DFT results

With r2SCAN meta-GGA, we obtain for bromine pentafluoride (BrF5) (#62) a density of 3.17 g/cm³, an energy above competing phases of -116 meV/atom and a cohesive energy of 1.95 eV/atom. When BrF5 (solid) is measured, the density is 3.09 g/cm³ (212 K, solid at melting point).
Calculations on Y3Ir2Ge3 (#63) with r2SCAN meta-GGA yield a density of 8.96 g/cm³, a cohesive energy of 5.80 eV/atom and a states at Fermi level of 0.38 per eV per atom.
Calculations on Mg5TeO6(TeO3)2 (#143) with r2SCAN+rVV10 yield a density of 4.58 g/cm³, an energy above competing phases of 33 meV/atom and a cohesive energy of 4.68 eV/atom.
Calculations on Rb2NiP2 (#87) with r2SCAN meta-GGA yield a density of 2.71 g/cm³, an energy above competing phases of 117 meV/atom and a cohesive energy of 3.03 eV/atom.
Calculations on TcAlSi (#43) with r2SCAN meta-GGA yield a density of 6.36 g/cm³, an energy above competing phases of 46 meV/atom and a cohesive energy of 5.47 eV/atom.
Calculations on ScMgNiAl (#36) with r2SCAN meta-GGA yield a density of 3.76 g/cm³, a cohesive energy of 3.89 eV/atom and a states at Fermi level of 0.51 per eV per atom.
With r2SCAN meta-GGA, we obtain for TlCu3Ga4O12 (#12) a density of 6.25 g/cm³, an energy above competing phases of 60 meV/atom and a cohesive energy of 4.28 eV/atom.
With GGA-PBE, we obtain for Cs2Sn2O3 (#166) a density of 4.72 g/cm³, an energy above competing phases of 25 meV/atom and a cohesive energy of 3.85 eV/atom. Experiment gives Cs2Sn2O3 (orthorhombic, Pnma) a density of 4.84 g/cm³.